Simulation summary

formula, symmetry, system, functional, remark, result
Ir4Mn(001) surface, I4/m, 7.6 Å thick, HSE06 hybrid DFT, not the ground state, density of states within about 0.2 eV of the Fermi level 0.582 states/eV per atom; spin polarisation near the Fermi level 25.01 %; largest spin moment on one atom 4.501 μB
MoGeO2, R-3m, -, vdW-DF2, -, density of states within about 0.2 eV of the Fermi level 0.339 states/eV per atom; mean Fermi velocity 6.203 10⁵ m/s